{"formula": "bare Cu(111) versus amorphous SiO2 with 4.1 OH per nm²", "case": "initial uptake of (cyclopentadienyl)tris(dimethylamido)hafnium after the inhibitor hexafluoroacetylacetone (enol) (100 Pa; a full layer wherever it stays), precursor at 10 Pa", "xc": "transition-state theory on optB88-vdW//r²SCAN+rVV10 (no better than guessing on published processes)", "remark": "r2SCAN+rVV10 missed its lab check on sticking probabilities; first steps on ideal surfaces, not a film's selectivity; one patch of a glass that a learned potential made; the slab has a lower form; this approach missed its lab check on selectivity; uptake on Cu(111) is rough", "log10 of the uptake rate ratio of Cu(111) to SiO2 at 150 °C": -11.8, "log10 of the uptake rate ratio of Cu(111) to SiO2 at 250 °C": -0.8, "log10 of the uptake rate ratio of Cu(111) to SiO2 at 350 °C": -1.6}